Calculated properties

| crystal | space group | case | method | remark | result | measured |
|---|---|---|---|---|---|---|
| neodymium-doped HfO2 in the polar Pca2_1 phase, Nd on 6.25% of cation sites with compensating V_O on 1.56% of O sites | - | Hf30Nd2O63 SQS supercell, one configuration, matched to the polar phase's (001) plane at -2% biaxial strain, own lowest-energy orientation | DFT (r2SCAN) | not checked against measurements | total energy difference with respect to the Pca2_1 ferroelectric film -22.5 meV per formula unit | - |
| 4H-SiC | - | As_Si–H_i, cubic-like Si lattice site (k), N↑ − N↓ = 1 at charge +1 and 0 at charge 0 (moments in μB), local-minimum but not lowest-energy structure at charge +1 | hybrid DFT (HSE06) | one charge is never the lowest (negative U) | (0/+1) thermodynamic transition level above the valence band edge 0.64 eV; (0/+1) thermodynamic transition level below the conduction band edge 2.50 eV | - |
| cubic GaSb | F-43m | [110] tensile deformation with full transverse and shear relaxation | DFT (r2SCAN) | - | length of the most stretched Ga–Sb bond at 12.5% tensile strain 2.789 Å; length of the most stretched Ga–Sb bond at 15% tensile strain 2.819 Å; length of the most stretched Ga–Sb bond at 17.5% tensile strain 2.850 Å; length of the most stretched Ga–Sb bond at 20% tensile strain 2.879 Å; length of the most stretched Ga–Sb bond at 20.6% tensile strain 2.883 Å; length of the most stretched Ga–Sb bond at 21.2% tensile strain 2.888 Å | - |
| reaction O3* → O2* + O* on Ru(10-15) precovered with 0.6 p-cymene per nm² | - | 1.69 nm² cell, cymene: p-cymene | r2SCAN+rVV10//rev-vdW-DF2 | the same calculation in rev-vdW-DF2 missed its lab check on clean surfaces' barriers; the search may have missed a lower arrangement of the layer; no saddle, as the path falls straight to the products; a reactant or product has no intact minimum | apparent barrier along the proposed path, referenced to the gas-phase reactant -4.25 eV | - |
| loss of CH2CHCH2 from adsorbed Co(CH2CHCH2)(CO)3, giving Co(CO)3* and CH2CHCH2*, on Si-terminated CoSi2(111) already carrying 2.7 N(CH3)2 per nm² | - | supercell area of 1.49 nm² | harmonic transition-state theory on rev-vdW-DF2 | this method missed its lab check on clean surfaces' barriers; the path may rise further; a lower path may have been missed; only an estimate, as no saddle converged; may be too fast, as any rise to the separated fragments isn't counted | log₁₀ of the forward rate constant k_f (s⁻¹) at 200 °C 2.7; log₁₀ of the forward rate constant k_f (s⁻¹) at 300 °C 4.5; log₁₀ of the forward rate constant k_f (s⁻¹) at 400 °C 5.7; common logarithm of the reaction probability per surface collision from the gas phase at 300 °C, layer blocking not included -7.1 | - |
| α-cristobalite SiO2(101) at a surface fluorine coverage of 4.9 nm⁻² | - | Zr atom (bonded to 4 N, and to F of the surface) of intact adsorbed Zr(NMe2)4, coverage = 0.61/nm2 | HSE06 ΔSCF on r2SCAN+rVV10 geometries | not checked against measurements; at best metastable, as a reacted form is lower; less sure for a transition metal in a compound | CLS of Zr 3d5/2 relative to Zr coordinated to 4 N in Zr(NMe2)4 vapour 1.22 eV | - |
| ordered Hf0.5Zr0.5O2 | Pc | Ga_Hf–N_O, polar orthorhombic phase, Hf and Zr in alternate (001) planes, charge +1, spin 1/2, on the O site with 2 Hf and 1 Zr at a mean 2.11 Å, about C1 symmetry, nucleus: O with 2 Zr at 1.97 to 2.04 Å, 2.79 Å from the atom with the most spin | hybrid DFT (HSE06) | - | ¹⁷O principal hyperfine coupling constant (smallest in magnitude) -2.31 MHz; oxygen-17 hyperfine interaction tensor eigenvalue with the middle absolute value -2.48 MHz; principal component of A(¹⁷O) with the largest absolute value -11.8 MHz; core-polarization contribution to the ¹⁷O isotropic hyperfine coupling constant 2.30 MHz | - |
| gaseous AlMe2(SiH3) | - | name: dimethyl(silyl)aluminium | binary-encounter-Bethe (BEB) theory on G0W0 levels//ωB97X-D3(BJ) | not checked against measurements | electron-impact ionisation rate coefficient for Maxwellian electrons at kT = 2 eV 4.6e-16 m³/s; electron-impact ionisation rate coefficient for Maxwellian electrons at kT = 3 eV 3.7e-15 m³/s; electron-impact ionisation rate coefficient for Maxwellian electrons at kT = 5 eV 2.4e-14 m³/s; electron-impact ionisation rate coefficient for Maxwellian electrons at kT = 10 eV 1.2e-13 m³/s | - |
| gaseous W(NMe2) | - | name: (dimethylamido)tungsten | binary-encounter-Bethe (BEB) theory on G0W0 levels//ωB97X-D3(BJ) | not checked against measurements | total electron ionization cross section at 8 eV 0.954 Å²; total electron ionization cross section at 10 eV 2.59 Å²; total electron ionization cross section at 12 eV 4.17 Å²; total electron ionization cross section at 15 eV 6.26 Å²; total electron ionization cross section at 20 eV 9.57 Å²; total electron ionization cross section at 30 eV 13.7 Å² | - |
| aqueous wet-etch step in which water, with help from NH3, breaks the Si-C bond of the low-k OSG model Si(OH)2F-CH3 | - | 3 extra explicit H2O, [etchant] = 1 M, associative pathway | DLPNO-CCSD(T)/CBS//B3LYP-D4 plus ωB97M-V/SMD solvation | this method missed its lab check; the change with temperature is unreliable | log10 k (Eyring, per bond, k in s⁻¹, 80 °C, 1 M etchant) -12.6 | - |
| reaction Zr(C2H5)CpCl2* + H* → ZrCpCl2* + C2H6* on Al-terminated D023-ZrAl3(110) | - | - | harmonic transition-state theory on r2SCAN+rVV10//rev-vdW-DF2 | the same calculation in rev-vdW-DF2 missed its lab check on barriers; a bond is so stretched that an adsorbate may be little more than its pieces; the barrier may be far too high, as the path may not begin at the reactant's lowest pose; the path may not begin at the reactant's pose | log10 of the forward rate constant in s⁻¹ at 200 °C, per site at unit coverages 4.4; log10 of the forward rate constant in s⁻¹ at 300 °C, per site at unit coverages 5.9; log10 of the forward rate constant in s⁻¹ at 400 °C, per site at unit coverages 6.9 | - |
| C-type Sc2O3 | - | N_O–v_O, charge +1, C1 symmetry, local vibrational mode: the only one, mainly a stretch of Sc-N | DFT (r2SCAN) | its lab check passed, but had no case like this | change in harmonic vibrational frequency on ¹⁵N labelling of the ¹⁴N atom of the defect -16.2 cm^-1 | - |
| non-crystalline In–Ga–Zn oxide with [In]:[Ga]:[Zn] = 2:1:2 | - | O atom (bonded to 2 In and 2 Zn; 3.51 Å from the defect) at an O vacancy (charge 0; the missing O was bonded to 3 In and 1 Zn; nearest metals In at 1.7 Å, Zn at 1.8 Å, In at 2.1 Å, In at 2.6 Å and Zn at 3.5 Å) | DFT (r2SCAN) | such values missed their lab check; a learned potential made the glass | electric quadrupole coupling constant C_Q of the O-17 nucleus 1.46 MHz; EFG asymmetry parameter η 0.56 | - |
| Cd-doped BAs (F-43m, 6.25% of B sites substituted, 2.3×10²¹ cm⁻³) | - | neutral dopants in a periodic supercell, undoped r2SCAN lattice parameters, without SOC | DFT (r2SCAN) | the same calculation in HSE06 missed its lab check | rigid-band optical mass of the undoped host at the same hole density 0.379 m0; unscreened plasma energy of the undoped host in the rigid-band approximation at the same hole concentration 2.88 eV | - |
| H-doped InGaZnO4 (R3m, 1% of O sites, 4.9×10²⁰ cm⁻³) | - | Ga–Zn layer-segregated crystal, periodically repeated neutral dopant, site next to 1 Ga and 3 Zn, fixed undoped r2SCAN cell, no spin–orbit coupling | DFT (r2SCAN) | the same calculation in HSE06 missed its lab check | calculated shift in bandgap energy from the undoped to the doped crystal (host-like band edges) 0.087 eV | - |
| amorphous In-Zn-O with In:Zn = 2:1 | - | O atom (bonded to 4 In; 3.32 Å from the defect) at an O vacancy (charge 0; the missing O was bonded to 3 In; nearest metals In at 1.6 Å, In at 2.0 Å, In at 2.1 Å, Zn at 3.6 Å and Zn at 3.6 Å) | DFT (r2SCAN) | not checked against measurements; a learned potential made the glass; with the core hole its sign may differ | initial-state oxygen 1s core-electron binding energy minus its mean value in the film without defects 0.04 eV; initial-state ΔBE(O 1s) vs. the same atom without the defect 0.05 eV | - |
| cubic ordered Mg0.75Cd0.25Te | P-43m | point defect Si_Te, ordered phase of the alloy | r2SCAN+rVV10 with HSE06 band edges | - | zero-phonon line for hole capture in charge state -1 1.40 eV; reorganization energy for hole capture by the q = -1 defect 0.44 eV; mean energy of the phonons coupled to hole capture by a centre of charge -1 25 meV; lower bound on the electron–phonon coupling strength (Huang–Rhys S) for hole capture at defect charge -1 17.8; classical energy barrier for hole capture by multiphonon emission at charge -1 0.52 eV; photoluminescence linewidth at 300 K for recombination of a valence-band hole with the defect in charge state -1 0.37 eV | - |
| cubic Pt(401) | Fm-3m | vicinal to (100), no surface reconstruction | DFT (PBEsol) | not checked against measurements | surface energy 2.31 J/m2 | Pt (Fm-3m): mean surface energy = 2.28 J/m² (polycrystal) |
| CaCu9Cd2 | P4/mbm | r2SCAN structure | PBEsol + Boltzmann transport with a constant relaxation time | the same calculation in r2SCAN missed its lab check on Hall coefficients for a constant mean free path | ordinary low-field Hall coefficient R_H for B ∥ a at 295 K (negative for electrons) -1.07 ×10⁻¹⁰ m³/C; ordinary part of the weak-field Hall coefficient at 295 K for H//c (R_H < 0 if electron-like) -1.81 ×10⁻¹⁰ m³/C; directionally averaged low-field Hall coefficient R_0 at T = 295 K -1.32 ×10⁻¹⁰ m³/C | - |
| cubic Y2O3 | Ia-3 | Ca_Y–v_O, +1 charge state, on the 6-fold coordinated Y site (Y–O = 2.28 Å) | DFT (r2SCAN) | - | Q_O (Bader, single atom at r = 5.3 Å from the defect centre) -1.44 e | - |
| H-terminated Si0.5Ge0.5(100)-(2×1) (one H per dimer atom) after addition of 4.9 HCl per nm² | - | recoil ejection of H from the surface, outward normal impulse on the hydrogen atom, bound to 1 surface germanium atom and recessed 1.98 Å from the highest atom, 1.22 nm² simulation cell at 0 K | DFT (r2SCAN) | Bader's method divides the host's own bonds unreliably | average net atomic charge (Bader) per Ge atom bonded to it before the recoil is applied 0.58 e | - |
| rhombohedral LaAlO3 | R-3c | Ni on Al's site, net spin 1 μB at charge 0 and 2 μB at charge -1 | hybrid DFT (HSE06) | such barriers missed their lab check, and real ones can be far lower | classical electron capture barrier at charge 0 from the configuration coordinate diagram 1.21 eV; Marcus-theory energy barrier to electron capture, initial charge 0 1.46 eV; hole capture barrier from Marcus theory (initial charge state -1) 0.02 eV | - |
| monoclinic ZrO2 | - | Ge_Zr–Nb_Zr, charge -2, spin 1/2, about C1 symmetry, nucleus: O with 1 Ge at 2.02 Å, 1 Zr at 2.05 Å and 1 Nb at 2.06 Å, 2.06 Å from the atom with the most spin | r2SCAN on HSE06 geometries | in a test radical the isotropic part was over 25% off the all-electron value | isotropic hyperfine interaction with the oxygen-17 nucleus 0.52 MHz; anisotropic ¹⁷O hyperfine coupling constant b (A∥ = a + 2b) -3.34 MHz | - |
| Hf(NH3)Cp2 adsorbed on Hf/N-terminated HfN(100) | - | - | RPBE//rev-vdW-DF2 | the same calculation in rev-vdW-DF2 missed its lab check; some starts fell apart, so it may be short-lived | formation energy ΔE_f with respect to solid hafnium and gaseous CH4, NH3 and H2 12.20 eV | - |